Computed values

When monoclinic In2CuGa3O6 [C2/m] (under biaxial strain of +3% in the (001) plane) is calculated with PBEsol, the atomic volume is 12.7 Å³ per atom.
We ran PBEsol on ScGa2AlN4 [P3m1] (-3% biaxial strain in the (0001) plane) and found that its atomic volume is 11.4 Å³ per atom.
We ran revTPSS on Al5P4As [I-4m2] (at 4 GPa) and found that its atomic volume is 20.1 Å³ per atom.
We ran r2SCAN on half-Heusler CoNbSb [F-43m] and found that its atomic volume is 17.5 Å³ per atom.
When tetragonal Sn2Pb4SiO8 [I-4m2] is calculated with PBEsol, the atomic volume is 19.1 Å³ per atom.
We ran MACE-MPA-0 (machine-learned potential) on orthorhombic Lu2S2Te [Immm] and found that its atomic volume is 28.0 Å³ per atom.
When orthorhombic CsHO [Cmc21] is calculated with r2SCAN, the atomic volume is 18.6 Å³ per atom.
When tetragonal La2MgO2 [I4/mmm] is calculated with r2SCAN, the atomic volume is 24.5 Å³ per atom.